DFT results

When Sb/Pd(111) (single adatom, B step, triangular microfacet) is calculated with r²SCAN+rVV10 (remark: not checked against measurements; the slab's magnetism may be an artefact), the E_ads at the step foot (vs. free atom, negative = bound) is -5.483 eV.

We ran DFT-HSE06 on a F(O)-Sn(Hf) pair in monoclinic HfO2 (charge 0, spin 1/2, on the O site with 3 Hf at a mean 2.08 Å, about C1 symmetry, nucleus: O with 2 Hf at 2.01 to 2.10 Å and 1 Sn at 2.05 Å, 2.05 Å from the atom with the most spin) (remark: this charge is never the stable one) and found that its smallest-magnitude principal value of the ¹⁷O hyperfine tensor is -60.1 MHz, its principal component of A(¹⁷O) with the second-largest magnitude is -60.3 MHz, its ¹⁷O principal hyperfine coupling constant (largest in magnitude) is -94.5 MHz and its core-polarization contribution to the ¹⁷O isotropic hyperfine coupling constant is 8.45 MHz.

When polar orthorhombic (Pca21) HfO2 with La on 9.38% of the cation sites and V on 9.38% of the cation sites (stress-free, one quasi-random Hf26La3V3O64 cell, single domain, axis 1 the long one and 3 along the polarization as counted from fluorite) is calculated with r²SCAN+rVV10 (remark: not checked against measurements; the polar phase is strongly distorted), the stress-form piezoelectric constant (e33) is -2.35 C m⁻², the stress-form piezoelectric constant (e31) is -4.62 C m⁻², the stress-form piezoelectric constant (e32) is -2.59 C m⁻², the stress-form piezoelectric constant (e15) is -0.51 C m⁻² and the stress-form piezoelectric constant (e24) is 0.71 C m⁻².

When magnesium and hafnium co-doped AlN, hexagonal BN-like polymorph with planarity enforced, 8.33% and 8.33% of cation sites respectively (clamped to the wurtzite phase's (0001) plane at -2% biaxial strain, one quasi-random Al40Mg4Hf4N48 cell) is calculated with HSE06 on r²SCAN+rVV10 geometries (remark: not checked against measurements), the energy relative to the wurtzite film is 472.7 meV per formula unit.

We ran RPBE on rescaled r²SCAN geometries on cleavage fracture on a (100) plane decorated with As_Cu substitutional defects in cubic Cu (space group Fm-3m, no. 225) (3.92 As per nm² or 1 per 4 primitive cells of the plane, neutral cell, cut between atomic planes 1.79 Å apart) (remark: not checked against measurements) and found that its relaxed work of separation W_sep (both surfaces combined) is 1.928 J/m^2.

When an added Na atom in a-Sc2O3 (charge +1, mean over cells) is calculated with DFT-r2SCAN (remark: a learned potential made the glass), the Bader charge of Na at the migration saddle point is 0.83 e, the transition-state total magnetic moment for migration is 0.0 Bohr magnetons, the d_min(Na–X), X = any atom, migration saddle point is 2.06 Å and the elastic strain energy of the glass network at the migration transition state is 1.88 eV.

When the gas-phase ligand exchange Mo((CH3)3CN)2Cl2 + AlH3 → MoH((CH3)3CN)2Cl + AlH2Cl is calculated with PW6B95-D3(BJ)//ωB97X-D3(BJ) (remark: not checked against measurements), the heat of reaction ΔH at 298 K is -36.0 kJ mol⁻¹.

When a V_O–F pair near the monoclinic HfO2(001)/amorphous SiO2 heterointerface (5.9 Å into the monoclinic HfO2 from interface 1) is calculated with HISS (remark: one site in one model; not checked against measurements), the passivation reaction energy (negative if exothermic) exchanging atoms with F2 molecules (Fermi level at mid-gap of monoclinic HfO2) is -5.69 eV and the passivation reaction energy (negative if exothermic) from HF, releasing 1/2 H2 (Fermi level at mid-gap of monoclinic HfO2) is -2.65 eV.

When V(Se) in ZnSe (net spin 1 μB at charge +1 and 0 μB at charge 0) is calculated with HISS (remark: one charge is never the lowest (negative U); such values missed their lab check), the E(q = +1, R_eq of q = 0) − E(q = +1, R_eq of q = +1) is 1.44 eV and the E(q = 0, R_eq of q = +1) − E(q = 0, R_eq of q = 0) is 1.24 eV.

When the etch step (*O)SiF3 + HCl(g) → *OH + SiClF3(g) (HCl breaking the last Si-O back bond; once the site has reacted with 2 HF) on NH2-terminated α-cristobalite SiO2(101) at 4.9 NH2 nm⁻² (1.63 nm² cell) is calculated with r²SCAN+rVV10 (remark: the surface is metastable, as it has a lower form; charges from the smooth valence density), the partial charge (Bader) on the reacting silicon at the transition state is 3.25 e, the partial charge (Bader) on the reacting oxygen at the transition state is -1.55 e, the partial charge (Bader) on the reacting chlorine at the transition state is -0.68 e and the partial charge (Bader) on the reacting hydrogen at the transition state is 0.62 e.

We ran ωB97X-D3(BJ) on an intermediate in the gas-phase ligand-exchange reaction Mo(CH2CHCH2)4 + AlCl3 → Mo(CH2CHCH2)3Cl + Al(CH2CHCH2)Cl2 (singlet, with both the old and the new bonds) and found that its Al-C bond distance (bond that forms during the reaction) is 1.98 Å and its Mayer bond order of the Al–C bond formed in the reaction is 0.97.

We ran LAK on r²SCAN geometries on a Ga atom (neighbours O at 1.82, 1.85 and 1.89 Å; H at 1.60 Å; nearest metal Zn at 3.01 Å; 1.6 Å from the defect) at an O vacancy holding one H (charge 0; as H on metal; the missing O was bonded to 3 Ga; nearest metals Ga at 1.7 Å, Ga at 1.9 Å, Ga at 2.3 Å, Zn at 3.4 Å and Zn at 3.7 Å) in gallium zinc oxide (amorphous, 1 Ga per 2 Zn) (remark: a learned potential made the glass; it may ionize in a larger cell; this form is never the stable one in HSE06) and found that its s-projected atomic spin population (PAW sphere) is 0.003 electrons, its l = 1 projected spin population in the atom's PAW augmentation sphere is 0.012 electrons and its d-orbital spin population in the atom's PAW sphere is 0.004 electrons.

We ran RPBE on r²SCAN geometries on Ta substituted at the Ti position in non-crystalline Ti38B25N37 (mean over sites) (remark: not checked against measurements; a learned potential made the glass; sites were chosen for an easy hop of the host's atom) and found that its defect-pair binding energy with a neighbouring V_Ti (positive: attractive, negative: repulsive) is 0.08 eV, its vacancy-mediated migration barrier into an adjacent Ti vacancy is 1.69 eV and its E_a(vacancy hop) − E_a(Ti self-hop), from barrier difference minus vacancy binding is 0.44 eV.

We ran DFT-r2SCAN on an O atom (bonded to 3 In and 1 Zn at 2.07 to 2.20 Å) in indium zinc oxide (amorphous, 2 In per 1 Zn) (defect-free, quenched sample 8) (remark: such values missed their lab check; a learned potential made the glass) and found that its ¹⁷O quadrupole coupling C_Q (eQV_zz/h) is 3.24 MHz and its EFG tensor asymmetry is 0.49.

When CH4 adsorbed on Si(111), with one F on each top Si atom (coverage 0.87 per nm², intact) is calculated with HSE06-D3//r²SCAN+rVV10 (remark: not checked against measurements; an idealized termination), the adsorbate binding energy E_b (more negative = stronger binding) is -0.10 eV.

We ran HSE06-D3(BJ)//r²SCAN+rVV10 on the reaction Li* + F* + Hdmae(g) → Li vacancy + Li(dmae)(g) + HF(g) (dmae = 2-dimethylaminoethoxide) at a top Li atom (originally bonded to 5 F) on LiF(100) (1.18 nm² cell) (remark: r2SCAN+rVV10 missed its lab check on which materials etch) and found that its total reaction energy per atom removed is 4.53 eV.